{"compound": "(0001) face of beta-Si₃N₄ with a mixed termination of 6.0 Cl and 6.0 NH per square nanometre", "system": "reaction Cl* + HfCp(NMe2)3 → NMe2* + Hf(C5H5)Cl(NMe2)2 (HfCp(NMe2)3 = (cyclopentadienyl)tris(dimethylamido)hafnium), in-plane cell area 1.50 nm², pressure of the gas 10 Pa", "method": "transition-state theory on optB88-vdW//r2SCAN+rVV10", "remark": "r2SCAN+rVV10 missed its lab check on sticking probabilities", "lg(r_net / s⁻¹) per site, competing pathways excluded, T = 150 °C": -30.7, "lg(r_net / s⁻¹) per site, competing pathways excluded, T = 250 °C": -26.0, "lg(r_net / s⁻¹) per site, competing pathways excluded, T = 350 °C": -22.9, "lg(r_net / s⁻¹) per site, competing pathways excluded, T = 450 °C": -20.6}
{"compound": "amorphous SiO2 with 4.1 OH per nm²", "system": "reaction Ru(tmm)(CO)3 → Ru(tmm)(CO)2* + CO (Ru(tmm)(CO)3 = tricarbonyl(trimethylenemethane)ruthenium) at a full inhibitor layer of phenylphosphonic acid (bound by PhPO3H2 + OH* → PC6H6O3* + H2O; 3.4 per nm²), 1.45 nm² cell, gas at 10 Pa", "method": "transition-state theory on ωB97M-V//r2SCAN+rVV10", "remark": "not checked against measurements; from a constrained structure, not a true saddle; one patch of a glass that a learned potential made; the final products' energy is unknown; the slab has a lower form; with estimated vibrations", "lg(r_net / s⁻¹) per site, competing pathways excluded, T = 150 °C": -63.1, "lg(r_net / s⁻¹) per site, competing pathways excluded, T = 250 °C": -51.4, "lg(r_net / s⁻¹) per site, competing pathways excluded, T = 350 °C": -43.4}
{"compound": "dimerized Si(100)-(2×1) surface saturated with one Cl atom per dimer atom", "system": "reaction Cl* + Si3H8 → H* + SiH(SiH3)2Cl, in-plane cell area 1.18 nm², pressure of the gas 10 Pa", "method": "transition-state theory on HSE06-D3(BJ)//r2SCAN+rVV10", "remark": "r2SCAN+rVV10 missed its lab check on sticking probabilities; with estimated vibrations", "lg(r_net / s⁻¹) per site, competing pathways excluded, T = 150 °C": -15.5, "lg(r_net / s⁻¹) per site, competing pathways excluded, T = 250 °C": -12.7, "lg(r_net / s⁻¹) per site, competing pathways excluded, T = 350 °C": -10.7, "lg(r_net / s⁻¹) per site, competing pathways excluded, T = 450 °C": -9.3}
{"compound": "bare TiN(100)", "system": "reaction InMe3 → C3H8In* + H* (by C-H scission, on the surface's metal atoms; InMe3 = trimethylindium) at a full inhibitor layer of butanethiol (bound by BuSH → C4H9S* + ½ H2; 5.6 per nm²), less one molecule per cell,, 1.78 nm² cell, gas at 10 Pa", "method": "transition-state theory on r2SCAN+rVV10", "remark": "not checked against measurements; from a constrained structure, not a true saddle; its electronic state is in doubt; the final products' energy is unknown; the reference layer relaxed to a lower form; with estimated vibrations", "lg(r_net / s⁻¹) per site, competing pathways excluded, T = 150 °C": -25.3, "lg(r_net / s⁻¹) per site, competing pathways excluded, T = 250 °C": -20.8, "lg(r_net / s⁻¹) per site, competing pathways excluded, T = 350 °C": -17.7}
{"compound": "non-crystalline Al₂O₃ with 7.2 surface OH groups per square nanometer", "system": "reaction [C2H5O]* + MoF6 → F* + [C2H5O]MoF5 at a full inhibitor layer of ethanol (bound by EtOH + OH* → C2H5O* + H2O; 5.4 per nm²), less one molecule per cell,, in-plane cell area 1.11 nm², pressure of the gas 10 Pa", "method": "transition-state theory on rev-vdW-DF2//r2SCAN+rVV10", "remark": "not checked against measurements; from a constrained structure, not a true saddle; one patch of a glass that a learned potential made; the slab has a lower form; with estimated vibrations", "lg(r_net / s⁻¹) per site, competing pathways excluded, T = 250 °C": 0.7, "lg(r_net / s⁻¹) per site, competing pathways excluded, T = 400 °C": 0.2, "lg(r_net / s⁻¹) per site, competing pathways excluded, T = 550 °C": 0.0}
{"compound": "clean (0001) facet of Ru", "system": "reaction [C8H17S]* + Hf(NMe2)4 → NMe2* + [C8H17S]Hf(NMe2)3 (Hf(NMe2)4 = tetrakis(dimethylamido)hafnium) at a full inhibitor layer of 1-octanethiol (bound by OctSH → C8H17S* + ½ H2; 5.7 per nm²), less one molecule per cell,, in-plane cell area 1.57 nm², pressure of the gas 10 Pa", "method": "transition-state theory on r2SCAN+rVV10", "remark": "not checked against measurements; from a constrained structure, not a true saddle; the final products' energy is unknown; the reference layer relaxed to a lower form; with estimated vibrations", "lg(r_net / s⁻¹) per site, competing pathways excluded, T = 150 °C": -51.9, "lg(r_net / s⁻¹) per site, competing pathways excluded, T = 250 °C": -43.3, "lg(r_net / s⁻¹) per site, competing pathways excluded, T = 350 °C": -37.4}
{"compound": "amorphous WO₃, OH coverage 4.1 nm⁻² (native WOx model)", "system": "reaction O-[C5H13O2Si]* + MoCl5 → O-MoCl4* + [C5H13O2Si]Cl at a full inhibitor layer of trimethoxy(propyl)silane (bound by Si(nPr)(OMe)3 + H* → SiC5H13O2* + CH4O; 2.0 per nm²), less one molecule per cell,, in-plane cell area 1.46 nm², pressure of the gas 10 Pa", "method": "transition-state theory on r2SCAN+rVV10", "remark": "not checked against measurements; an unconfirmed saddle; one patch of a glass that a learned potential made; the separated products may be too high; with estimated vibrations", "lg(r_net / s⁻¹) per site, competing pathways excluded, T = 250 °C": -6.1, "lg(r_net / s⁻¹) per site, competing pathways excluded, T = 400 °C": -4.8, "lg(r_net / s⁻¹) per site, competing pathways excluded, T = 550 °C": -4.0}
{"compound": "amorphous HfO2 with 6.7 OH per nm²", "system": "reaction O-H* + HfCl4 → O-HfCl3* + HCl at a full inhibitor layer of p-toluidine (bound by toluidine + OH* → C7H8N* + H2O; 4.2 per nm²), 1.19 nm² cell, gas at 10 Pa", "method": "transition-state theory on optB88-vdW//r2SCAN+rVV10", "remark": "not checked against measurements; an unconfirmed saddle; one patch of a glass that a learned potential made; other bonds change too; with estimated vibrations", "lg(r_net / s⁻¹) per site, competing pathways excluded, T = 150 °C": -18.3, "lg(r_net / s⁻¹) per site, competing pathways excluded, T = 250 °C": -15.0, "lg(r_net / s⁻¹) per site, competing pathways excluded, T = 350 °C": -12.8}
{"compound": "clean (111) facet of Cu", "system": "reaction C2H3O2* → C2H3O* + O* at a full inhibitor layer of acetic acid (bound by AcOH → C2H3O2* + ½ H2; 6.7 per nm²), 1.48 nm² periodic slab model", "method": "transition-state theory on optB88-vdW//r2SCAN+rVV10", "remark": "r2SCAN+rVV10 missed its lab check on layers' densities and losses; faster ways of decomposing weren't searched; the product can fall back, so it assumes a further step that takes 1 s; the products may lie far above their lowest places; with estimated vibrations", "lg(r_net / s⁻¹) per site, competing pathways excluded, T = 150 °C": -26.7, "lg(r_net / s⁻¹) per site, competing pathways excluded, T = 250 °C": -21.6, "lg(r_net / s⁻¹) per site, competing pathways excluded, T = 350 °C": -18.2, "lg(r_net / s⁻¹) per site, competing pathways excluded, T = 450 °C": -15.7}
{"compound": "clean (111) facet of Rh", "system": "reaction HfCl4 → HfCl4* (between the inhibitors) at a full inhibitor layer of (dimethylamino)trimethylsilane (bound by SiMe3(NMe2) → SiC5H14N* + ½ H2; 2.0 per nm²), in-plane cell area 0.99 nm², pressure of the gas 10 Pa", "method": "transition-state theory on optB88-vdW//r2SCAN+rVV10", "remark": "not checked against measurements; from a constrained structure, not a true saddle; its electronic state is in doubt; r2SCAN+rVV10's magnetism here may be an artefact; the inhibitors move aside, over an unknown barrier; the top may be a constrained point on the way into the layer; with estimated vibrations", "lg(r_net / s⁻¹) per site, competing pathways excluded, T = 150 °C": -0.3, "lg(r_net / s⁻¹) per site, competing pathways excluded, T = 250 °C": -0.5, "lg(r_net / s⁻¹) per site, competing pathways excluded, T = 350 °C": -2.1}
{"compound": "clean (110) facet of W", "system": "reaction C2F3O* → CF3* + CO* at a full inhibitor layer of CF3COOH (bound by CF3COOH → C2OF3* + O* + ½ H2; 3.4 per nm²), 1.48 nm² periodic slab model", "method": "transition-state theory on optB88-vdW//r2SCAN+rVV10", "remark": "r2SCAN+rVV10 missed its lab check on layers' densities and losses; faster ways of decomposing weren't searched; the product can fall back, so it assumes a further step that takes 1 s; the products may lie far above their lowest places; with estimated vibrations", "lg(r_net / s⁻¹) per site, competing pathways excluded, T = 150 °C": -12.5, "lg(r_net / s⁻¹) per site, competing pathways excluded, T = 250 °C": -10.1, "lg(r_net / s⁻¹) per site, competing pathways excluded, T = 350 °C": -8.5}
{"compound": "bare c-TaN(100) (distorted)", "system": "reaction MoO2(acac)2 → C10H13MoO6* + H* (by C-H scission, with the H going to the surface's N; MoO2(acac)2 = bis(acetylacetonato)dioxomolybdenum), in-plane cell area 1.54 nm², pressure of the gas 10 Pa", "method": "transition-state theory on rev-vdW-DF2//r2SCAN+rVV10", "remark": "this method missed its lab check on sticking probabilities; a structure isn't fully relaxed; crowded by its periodic images; its electronic state is in doubt; other bonds change too; the adsorbed molecule has a nearly broken bond; the ideal slab's distortion is peculiar to this cell; the product can fall back, so it assumes a further step that takes 1 s; with estimated vibrations", "lg(r_net / s⁻¹) per site, competing pathways excluded, T = 150 °C": -5.8, "lg(r_net / s⁻¹) per site, competing pathways excluded, T = 250 °C": -4.9, "lg(r_net / s⁻¹) per site, competing pathways excluded, T = 350 °C": -4.2, "lg(r_net / s⁻¹) per site, competing pathways excluded, T = 450 °C": -3.7}
{"compound": "bare NiSi(010), in the setting Pnma, whose b is the shortest axis", "system": "reaction Hf(NEtMe)4 → C12H31HfN4* + H* (by C-H scission; Hf(NEtMe)4 = tetrakis(ethylmethylamido)hafnium), 2.26 nm² cell, gas at 10 Pa", "method": "transition-state theory on optB88-vdW//r2SCAN+rVV10", "remark": "r2SCAN+rVV10 missed its lab check on sticking probabilities; assumes that the H is carried off; the slab has a lower form; with estimated vibrations", "lg(r_net / s⁻¹) per site, competing pathways excluded, T = 150 °C": 0.6, "lg(r_net / s⁻¹) per site, competing pathways excluded, T = 250 °C": 3.0, "lg(r_net / s⁻¹) per site, competing pathways excluded, T = 350 °C": 2.6, "lg(r_net / s⁻¹) per site, competing pathways excluded, T = 450 °C": 1.1}
{"compound": "(0001) surface of wurtzite CoO bearing 5.7 bridging OH groups per square nanometre, representing cobalt native oxide", "system": "reaction MoO2Cl2 → MoO2Cl* + Cl* at a full inhibitor layer of 3-hexyne (bound by hexyne + H* → C6H11*; 2.8 per nm²), in-plane cell area 1.40 nm², pressure of the gas 10 Pa", "method": "transition-state theory on rev-vdW-DF2//r2SCAN+rVV10", "remark": "not checked against measurements; from a constrained structure, not a true saddle; other bonds change too; the top may be a constrained point on the way into the layer; this method nearly closes the oxide's gap; with estimated vibrations", "lg(r_net / s⁻¹) per site, competing pathways excluded, T = 250 °C": -10.6, "lg(r_net / s⁻¹) per site, competing pathways excluded, T = 400 °C": -8.4, "lg(r_net / s⁻¹) per site, competing pathways excluded, T = 550 °C": -7.8}
{"compound": "OH/H-terminated Si₀.₅Ge₀.₅(100) (Si-OH and Ge-H on every dimer, alternating from side to side along the row)", "system": "reaction HfCl4 → HfCl3* + Cl* (opening one of the surface's Si-Si bonds), in-plane cell area 1.22 nm², pressure of the gas 10 Pa", "method": "transition-state theory on rev-vdW-DF2//r2SCAN+rVV10", "remark": "this method missed its lab check on sticking probabilities; a lower path may exist; one random arrangement of the alloy; the product can fall back, so it assumes a further step that takes 1 s; with estimated vibrations", "lg(r_net / s⁻¹) per site, competing pathways excluded, T = 150 °C": -29.1, "lg(r_net / s⁻¹) per site, competing pathways excluded, T = 250 °C": -26.1, "lg(r_net / s⁻¹) per site, competing pathways excluded, T = 350 °C": -24.1, "lg(r_net / s⁻¹) per site, competing pathways excluded, T = 450 °C": -22.6}
{"compound": "O-MoOF₃*-bearing amorphous Ta₂O₅ surface with 4.7 OH per nm², made by O-H* + MoOF₄ → O-MoOF₃* + HF", "system": "reaction MoOF3* + H2 → MoHF3(OH)*, in-plane cell area 1.27 nm², pressure of the gas 10 Pa", "method": "transition-state theory on ωB97M-V//r2SCAN+rVV10", "remark": "not checked against measurements; one patch of a glass that a learned potential made; the precursor's own reaction is doubtful; the product can fall back, so it assumes a further step that takes 1 s; the slab has a lower form; with estimated vibrations", "lg(r_net / s⁻¹) per site, competing pathways excluded, T = 150 °C": -25.9, "lg(r_net / s⁻¹) per site, competing pathways excluded, T = 250 °C": -21.1, "lg(r_net / s⁻¹) per site, competing pathways excluded, T = 350 °C": -19.3, "lg(r_net / s⁻¹) per site, competing pathways excluded, T = 450 °C": -18.0}
{"compound": "hydroxylated wz-ZnO(0001) slab with a bridging OH surface density of 5.6 nm⁻²", "system": "reaction O-[C3H9Si]* + Ru(EtCp)2 → O-Ru(EtCp)* + [C3H9Si]EtCp (Ru(EtCp)2 = bis(ethylcyclopentadienyl)ruthenium) at a full inhibitor layer of (dimethylamino)trimethylsilane (bound by SiMe3(NMe2) + H* → SiC3H9* + C2H7N; 2.8 per nm²), less one molecule per cell,, in-plane cell area 1.44 nm², pressure of the gas 10 Pa", "method": "transition-state theory on HSE06-D3(BJ)//r2SCAN+rVV10", "remark": "not checked against measurements; from a constrained structure, not a true saddle; the final products' energy is unknown; the polar slab has an unscreened field; with estimated vibrations", "lg(r_net / s⁻¹) per site, competing pathways excluded, T = 150 °C": -52.8, "lg(r_net / s⁻¹) per site, competing pathways excluded, T = 250 °C": -42.9, "lg(r_net / s⁻¹) per site, competing pathways excluded, T = 350 °C": -36.3}
{"compound": "clean (0001) facet of Co", "system": "reaction Hf(NEtMe)4 → C12H31HfN4* + H* (by C-H scission; Hf(NEtMe)4 = tetrakis(ethylmethylamido)hafnium), in-plane cell area 1.47 nm², pressure of the gas 10 Pa", "method": "transition-state theory on rev-vdW-DF2//r2SCAN+rVV10", "remark": "this method missed its lab check on sticking probabilities; assumes that the H is carried off; with estimated vibrations", "lg(r_net / s⁻¹) per site, competing pathways excluded, T = 150 °C": 4.1, "lg(r_net / s⁻¹) per site, competing pathways excluded, T = 250 °C": 4.1, "lg(r_net / s⁻¹) per site, competing pathways excluded, T = 350 °C": 4.0, "lg(r_net / s⁻¹) per site, competing pathways excluded, T = 450 °C": 4.0}
{"compound": "clean (111) facet of Pt", "system": "reaction Ru(EtCp)(NC4H4) → Ru(EtCp)* + NC4H4* (Ru(EtCp)(NC4H4) = (ethylcyclopentadienyl)(pyrrolyl)ruthenium), in-plane cell area 1.07 nm², pressure of the gas 10 Pa", "method": "transition-state theory on optB88-vdW//r2SCAN+rVV10", "remark": "r2SCAN+rVV10 missed its lab check on sticking probabilities; a lower, reacted state exists; its electronic state is in doubt; with estimated vibrations", "lg(r_net / s⁻¹) per site, competing pathways excluded, T = 150 °C": 4.2, "lg(r_net / s⁻¹) per site, competing pathways excluded, T = 250 °C": 4.0, "lg(r_net / s⁻¹) per site, competing pathways excluded, T = 350 °C": 3.6, "lg(r_net / s⁻¹) per site, competing pathways excluded, T = 450 °C": 2.8}
{"compound": "(3 OH + 1 H₂O) per 4 top Ga atoms on GaN(0001)", "system": "reaction O-H* + MoCl5 → O-MoCl4* + HCl, in-plane cell area 1.05 nm², pressure of the gas 10 Pa", "method": "transition-state theory on rev-vdW-DF2//r2SCAN+rVV10", "remark": "this method missed its lab check on sticking probabilities; a higher saddle may lie on the way; a lower, reacted state exists; includes a surface proton's move; other bonds change too; the polar slab has an unscreened field; the slab has a lower form", "lg(r_net / s⁻¹) per site, competing pathways excluded, T = 150 °C": -0.8, "lg(r_net / s⁻¹) per site, competing pathways excluded, T = 250 °C": 1.6, "lg(r_net / s⁻¹) per site, competing pathways excluded, T = 350 °C": 1.2, "lg(r_net / s⁻¹) per site, competing pathways excluded, T = 450 °C": 0.6}
{"compound": "pristine NiAl(110)", "system": "reaction Ru(EtCp)2 → C14H17Ru* + H* (by C-H scission; Ru(EtCp)2 = bis(ethylcyclopentadienyl)ruthenium) at a full inhibitor layer of butanethiol (bound by BuSH → C4H9S* + ½ H2; 6.5 per nm²), less one molecule per cell,, in-plane cell area 0.92 nm², pressure of the gas 10 Pa", "method": "transition-state theory on r2SCAN+rVV10", "remark": "not checked against measurements; a higher saddle may lie on the way; a lower path may exist; assumes that the H is carried off; the reference layer relaxed to a lower form; with estimated vibrations", "lg(r_net / s⁻¹) per site, competing pathways excluded, T = 150 °C": -36.2, "lg(r_net / s⁻¹) per site, competing pathways excluded, T = 250 °C": -29.4, "lg(r_net / s⁻¹) per site, competing pathways excluded, T = 350 °C": -24.7}
{"compound": "disordered RuO₂ layer on Ru(0001), with 3.8 OH per nm² (a model of ruthenium's native oxide)", "system": "reaction RuCpEt(CO)2 → Ru(C5H5)Et(CO)* + CO* (RuCpEt(CO)2 = dicarbonyl(cyclopentadienyl)(ethyl)ruthenium), in-plane cell area 1.57 nm², pressure of the gas 10 Pa", "method": "transition-state theory on r2SCAN+rVV10", "remark": "this method missed its lab check on sticking probabilities; one patch of a glass that a learned potential made; the product can fall back, so it assumes a further step that takes 1 s; with estimated vibrations", "lg(r_net / s⁻¹) per site, competing pathways excluded, T = 150 °C": -7.7, "lg(r_net / s⁻¹) per site, competing pathways excluded, T = 250 °C": -9.0, "lg(r_net / s⁻¹) per site, competing pathways excluded, T = 350 °C": -9.9, "lg(r_net / s⁻¹) per site, competing pathways excluded, T = 450 °C": -10.6}
{"compound": "bare β-Mo2N(001)", "system": "reaction SiMe3(NMe2) → C5H14NSi* + H* (by C-H scission, on the surface's metal atoms; SiMe3(NMe2) = (dimethylamino)trimethylsilane), in-plane cell area 1.44 nm², pressure of the gas 10 Pa", "method": "transition-state theory on optB88-vdW//r2SCAN+rVV10", "remark": "r2SCAN+rVV10 missed its lab check on sticking probabilities; assumes that the H is carried off; its electronic state is in doubt; r2SCAN+rVV10's magnetism here may be an artefact; the slab has a lower form", "lg(r_net / s⁻¹) per site, competing pathways excluded, T = 150 °C": 4.4, "lg(r_net / s⁻¹) per site, competing pathways excluded, T = 250 °C": 4.3, "lg(r_net / s⁻¹) per site, competing pathways excluded, T = 350 °C": 3.9, "lg(r_net / s⁻¹) per site, competing pathways excluded, T = 450 °C": 3.1}
{"compound": "rutile SnO₂(110) bearing 4.7 on-top (terminal) OH and 4.7 bridging OH per square nanometre", "system": "reaction O-[C3H9Si]* + Ru(EtCp)2 → O-Ru(EtCp)* + [C3H9Si]EtCp (Ru(EtCp)2 = bis(ethylcyclopentadienyl)ruthenium) at a full inhibitor layer of (dimethylamino)trimethylsilane (bound by SiMe3(NMe2) + H* → SiC3H9* + C2H7N; 2.3 per nm²), less one molecule per cell,, in-plane cell area 1.29 nm², pressure of the gas 10 Pa", "method": "transition-state theory on r2SCAN+rVV10", "remark": "not checked against measurements; a higher saddle may lie on the way; a product has no bond to the surface, and might desorb; from a constrained structure, not a true saddle; may be too low, as electrons probably enter the slab's coarsely sampled conduction band; other bonds change too; sensitive to the slab's thickness; the true top may be higher; with estimated vibrations", "lg(r_net / s⁻¹) per site, competing pathways excluded, T = 150 °C": -51.4, "lg(r_net / s⁻¹) per site, competing pathways excluded, T = 250 °C": -40.9, "lg(r_net / s⁻¹) per site, competing pathways excluded, T = 350 °C": -33.8}